Calculated properties

Compound, Space group, System, Method, Remark, Result
"fluorinated wurtzite ZnO(0001), with 5.6 bridging F per nm²", -, "band of the symmetric Zn-F stretch of F bonded to three Zn (6 modes per cell), A_cell = 1.1 nm²", DFT-PBEsol, "such values missed their lab check in r2SCAN+rVV10; the slab has an unscreened polarization field; less sure, as it couples to atoms that were held", intensity-weighted band centre (harmonic) 355 cm⁻¹
"NH-terminated TiN(111), with NH occupying all the next-layer N sites", -, "band of the N-H stretch of weakly hydrogen-bonded NH bonded to three Ti (4 modes per cell) at the reacting site after the step N-H* + MoO2Cl2 → N-MoO2Cl* + HCl, A_cell = 0.9 nm²", DFT-PBEsol, such values missed their lab check in r2SCAN+rVV10; an idealized termination; the product may have lower forms, intensity-weighted band centre (harmonic) 3370 cm⁻¹
diamond-cubic Ge, Fd-3m, "Ga on Ge's site next to interstitial H, at the measured lattice, charge 0, Cs but nearly C3v symmetry, local vibrational mode: the highest of 3, mainly a stretch of Ge-H", DFT (r2SCAN), "rough, as the stretch pulls hard on its neighbours", "wave number within the harmonic approximation 2137 cm⁻¹; harmonic mode frequency ω (64-site supercell, Brillouin zone sampled at one point) 2069 cm⁻¹; ω_harm (defect H → D) 1517 cm⁻¹"
Mo(110) with no preadsorbed species, -, "band of the umbrella of CH3 bonded to N (2 modes per cell) at the reacting site before the step NMe2* + H* → HNMe2 (earlier: HNMe2 dissociates at a bond to H), A_cell = 1.1 nm²", rev-vdW-DF2, such values missed their lab check in r2SCAN+rVV10, intensity-weighted band centre (harmonic) 1404 cm⁻¹
β-Si3N4(0001) with 6.0 NH2 and 6.0 NH per nm², -, "band of the rock of NH2 bonded to Si (3 modes per cell) at the reacting site before the step N-H* + Mo(NtBu)2(NMe2)2 → N-Mo(NtBu)2(NMe2)* + HNMe2, 1.5 nm² cell", r2SCAN+rVV10, such values missed their lab check in r2SCAN+rVV10, intensity-weighted band centre (harmonic) 875 cm⁻¹; harmonic wavenumber after deuteration (H → D) 697 cm⁻¹
"(2×2)-O/Ru(0001), 0.25 ML in hcp hollow sites", -, "band of the rock of CH3 bonded to Al and Ru (the lower in wavenumber of 2 such; one mode per cell) at the reacting site after the step AlMe3 → AlMe2* + Me*, A_cell = 1.0 nm²", rev-vdW-DF2, such values missed their lab check in r2SCAN+rVV10; the product may have lower forms, wave number (harmonic) 454 cm⁻¹
gallium nitride, -, "B substituting for Ga adjacent to the N self-interstitial, charge +1, Cs symmetry, local vibrational mode: the 3rd highest of 8", PBEsol at r2SCAN's lattice, -, wave number within the harmonic approximation 788 cm⁻¹
Si(110) covered with hydrogen except at the reacting site, -, "band of the antisymmetric deformation of CH3 bonded to Ga (mixed with the antisymmetric deformation of CH3 bonded to Si; 4 modes per cell) at the reacting site after the step Ga(CH3)3(g) → Ga(CH3)2* + CH3* (at two bonded surface atoms (bare Si and bare Si)), A_cell = 1.3 nm²", rev-vdW-DF2, the product may have lower forms, intensity-weighted band centre (harmonic) 1397 cm⁻¹
hydroxyl-terminated monoclinic HfO₂(1̄11) with 2.3 terminal and 2.3 bridged OH per nm², -, "band of the O-H stretch of hydrogen-bonded OH bonded to Hf and In (one mode per cell) at the reacting site after the step O-H* + InMe3 → O-InMe2* + CH4, A_cell = 1.3 nm²", DFT-PBEsol, such values missed their lab check in r2SCAN+rVV10; another conformer than in r2SCAN+rVV10; noisy force constants; the product may have lower forms, wave number (harmonic) 3579 cm⁻¹
α-cristobalite SiO2(101) with 4.9 single silanols per nm², -, "band of the symmetric C-H stretch of CH3 bonded to O (3 modes per cell) at the reacting site before the step O-Hf(OMe)3* → O-HfH(OMe)2* + H2C=O (earlier: Hf(OMe)4 monomer binds at O-H and loses OMe as MeOH), 1.6 nm² cell", rev-vdW-DF2, such values missed their lab check in r2SCAN+rVV10, intensity-weighted band centre (harmonic) 2906 cm⁻¹
"W(110), with half a layer of O in threefold hollows (2×1)", -, "band of the W-O stretch of O bonded to Hf and three W (mixed with the Hf-O stretch of O bonded to Hf and three W; Hf-O stretch of O bonded to Hf and two W; the highest in wavenumber of 3 such; one mode per cell) at the reacting site after the step HfCl4 → HfCl3* + Cl*, 1.1 nm² cell", rev-vdW-DF2, such values missed their lab check in r2SCAN+rVV10; the product may have lower forms, wave number (harmonic) 551 cm⁻¹
wurtzite beryllium oxide, "P6₃mc, No. 186", "Be-site vacancy adjacent to an interstitial H atom, charge -1, Cs symmetry, local vibrational mode: the 2nd highest of 3, a bend or wag of H across its bond to O", HSE06 at r2SCAN's lattice, may lie within the host's longitudinal optical band, wave number within the harmonic approximation 1123 cm⁻¹
"cubic (zinc-blende) ZnS(110) with H₂S adsorbed two-thirds molecularly and one-third dissociatively as SH and H, at one molecule per surface Zn site", -, "band of the symmetric Si-C stretch of CH3 bonded to Si (one mode per cell) at the reacting site after the step S-H* + SiMe3(NMe2) → S-SiMe3* + HNMe2, A_cell = 1.2 nm²", r2SCAN+rVV10, the product may have lower forms, wave number (harmonic) 628 cm⁻¹; harmonic wavenumber after deuteration (H → D) 558 cm⁻¹
C-type yttrium oxide, -, "Al substituting for Y adjacent to N substituting for O, charge +4, C1 symmetry, local vibrational mode: the 2nd highest of 6, an asymmetric O-N-O stretch", HSE06 at r2SCAN's lattice, "its lab check passed, but had no case like this", wave number within the harmonic approximation 1054 cm⁻¹
"Si₀.₅Ge₀.₅(100), with OH on each dimer's Si and H on its Ge, on alternate sides of the row", -, "band of the Hf-O stretch of O bonded to Hf and Si (mixed with the Si-O stretch of O bonded to Hf and Si; motion of the slab's own bonds; one mode per cell) at the reacting site after the step O-H* + HfCl4 → O-HfCl3* + HCl, A_cell = 1.2 nm²", DFT-PBEsol, one random arrangement of the alloy; the product may have lower forms, wave number (harmonic) 444 cm⁻¹
hexagonal lanthanum oxide, -, "Si substituting for La adjacent to an interstitial H atom, charge -2, C1 symmetry, local vibrational mode: the 5th highest of 5, mainly a stretch of O-Si", DFT (r2SCAN), "its lab check passed, but had no case like this; the structure may be metastable in r2SCAN", wave number within the harmonic approximation 673 cm⁻¹; wavenumber ν̃ in the harmonic approximation (Si-30 replacing Si-28 on the defect's Si site) 665 cm⁻¹; harmonic LVM frequency with one ¹⁶O located 1.72 Å from the defect Si replaced by ¹⁸O 653 cm⁻¹